r2SCAN meta-GGA predicts that yttrium-doped InP (F-43m) with a dopant concentration of 3.1×10²⁰ atoms/cm³ (1.56% of the indium replaced) (neutral dopants in a periodic supercell, lattice constants fixed at the undoped r2SCAN+rVV10 values, without SOC) (remark: not checked against measurements) has a mean energy of the Y d level in the conduction band (above the valence band edge) of 2.46 eV, a bottom of the Y d level in the conduction band (above the valence band edge) of 2.24 eV, a top of the Y d level in the conduction band (above the valence band edge) of 2.59 eV, a filling of the Y d level in the conduction band of 0.0 % and a share on Y of the Y d level in the conduction band of 33 %.
LAK on r2SCAN geometries gives yttrium-doped InAs (F-43m) with a dopant concentration of 5.6×10²⁰ atoms/cm³ (3.12% of the indium replaced) (neutral dopants in a periodic supercell, lattice constants fixed at the undoped r2SCAN+rVV10 values, without SOC) (remark: not checked against measurements) a mean energy of the Y d level in the conduction band (above the valence band edge) of 2.42 eV, a bottom of the Y d level in the conduction band (above the valence band edge) of 2.27 eV, a top of the Y d level in the conduction band (above the valence band edge) of 2.68 eV, a filling of the Y d level in the conduction band of 0.0 % and a share on Y of the Y d level in the conduction band of 37 %.